Computed values

monoclinic Y₂NBrCl₂ (C2/m, #12) / r²SCAN+rVV10 / conduction-band effective mass: 2.00 m₀